DFT results

hybrid DFT (HSE06) predicts that ordered SnS1.75Te0.25 (No. 156) (remark: doubtful: the cells may differ in a second way, such as a distortion that only some of them made, so their differences needn't come from the stated change) has a calculated band gap of 0.00 eV.
TPSS gives Ca4AsSe2Cl (No. 139) a calculated band gap of 1.53 eV.
DFT (r2SCAN) gives NaLiCuF6 (P-31m) a net magnetic moment μ of 0.07 μB/atom.
DFT (PBEsol) predicts that FeMn2Nb (No. 123) has a minimum optical phonon frequency ω_min at the Γ point (imaginary modes negative) of 161.1 1/cm.
DFT (LDA) gives Sn2Al2AgLiSe8 (No. 44) (+1.5% uniaxial deformation along [001]) an E_onset (α = 10 μm⁻¹) of 2.023 eV, a 589 nm reflectivity of 29.91 %, a real part of the complex refractive index at 589 nm of 3.332, an Im(ñ) at 589 nm of 0.502, a real part of the complex refractive index at 193 nm of 1.591 and an Im(ñ) at 193 nm of 2.040.
r2SCAN+D3(BJ) predicts that monoclinic NbAlO4 (+0.75% uniaxial deformation along [010]) has an elastic strain energy of 0.587 meV/atom and a σ_uniaxial (tensile > 0) of 2.142 GPa.
hybrid DFT (HSE06) gives CdSr2BaSb2O (No. 107) (remark: doubtful: it includes the strain energy of another functional's geometry) a ΔE_f of -1.33 eV/atom.
DFT (r2SCAN) gives V4Zr4SiGe3 (No. 6) a B_0 of 159 GPa.